Simulation summary

With PBE, we obtain for Sr3Ir2O7 (Ccce) (+2% uniaxial strain along [100]) (remark: doubtful) an electronic DOS in a window of about ±0.4 eV centered on the Fermi energy of 0.526 states/eV per atom. Calculations on Al3V3N8 (P-6) (on the lattice of Ga3V3N8) with LDA yield an electronic DOS in a window of about ±0.4 eV centered on the Fermi energy of 0.173 states/eV per atom. With PBEsol, we obtain for L21 MnNi2Sb an electronic DOS in a window of about ±0.4 eV centered on the Fermi energy of 0.545 states/eV per atom, a spin polarisation of the electronic states near the Fermi level of -10.25 % and a largest atomic spin magnetic moment of 3.374 μ_B. Calculations on W5Mo2C7 (Cm) (+2.4% uniaxial strain along [001]) with PBE yield an electronic DOS in a window of about ±0.4 eV centered on the Fermi energy of 0.180 states/eV per atom, a strain energy of 11.53 meV atom⁻¹ and a uniaxial stress σ (positive in tension) of 14.45 GPa. With PBEsol, we obtain for TiTaWN3 (#6) an electronic DOS in a window of about ±0.4 eV centered on the Fermi energy of 0.210 states/eV per atom. With r2SCAN, we obtain for ordered Hf0.375Zr0.625N (#187) (uniaxially strained by -1.5% along [0001]) an electronic DOS in a window of about ±0.4 eV centered on the Fermi energy of 0.225 states/eV per atom, a strain energy of 4.727 meV atom⁻¹ and a uniaxial stress σ (positive in tension) of -8.160 GPa. Calculations on Zr2Ti2Ge3Si5 (#5) with SCAN yield an electronic DOS in a window of about ±0.4 eV centered on the Fermi energy of 0.334 states/eV per atom. With PBE, we obtain for Nb7MoN8 (#25) ((010) in-plane biaxial strain of +0.8%) an electronic DOS in a window of about ±0.4 eV centered on the Fermi energy of 0.245 states/eV per atom, a strain energy of 2.737 meV atom⁻¹ and an avg. in-plane stress (+ = tension) of 5.297 GPa. Calculations on Pd5Al3 (Pbam) (-1.5% biaxial strain in the (010) plane) with PBEsol yield an electronic DOS in a window of about ±0.4 eV centered on the Fermi energy of 0.295 states/eV per atom, a strain energy of 6.219 meV atom⁻¹ and an avg. in-plane stress (+ = tension) of -4.762 GPa. With AM05, we obtain for MgSn2O3 (#36) (at the lattice parameters of MgZn2O3) an electronic DOS in a window of about ±0.4 eV centered on the Fermi energy of 0.236 states/eV per atom. With r2SCAN, we obtain for InAl5N5Sb (#156) ((0001) in-plane biaxial strain of +2%) an electronic DOS in a window of about ±0.4 eV centered on the Fermi energy of 0.108 states/eV per atom, a strain energy of 10.82 meV atom⁻¹ and an avg. in-plane stress (+ = tension) of 6.002 GPa. With PBE, we obtain for In3Na5O4 (#25) (uniaxially strained by -1% along [010]) an electronic DOS in a window of about ±0.4 eV centered on the Fermi energy of 0.127 states/eV per atom, a strain energy of 0.229 meV atom⁻¹ and a uniaxial stress σ (positive in tension) of -0.337 GPa.